DFT results

SiC (P63mc), As on Si's site at the C core of the basal 90° Shockley partial, 4H polytype, Burgers vector 1/3⟨1-100⟩, line along ⟨11-20⟩, glide plane (0001), core structure: glide set, with the single-period reconstruction, one defect per 12.3 Å of line
functional: HSE06 on r2SCAN geometries
remark: not checked against measurements
equilibrium charge state q at the dislocation core for EF = E_VBM + Eg/2: 1 e
equilibrium charge state q in the bulk for EF = E_VBM + Eg/2: 1 e
Fermi level above the bulk VBM at which the defect at the core changes between charge states +1 and -1: 2.35 eV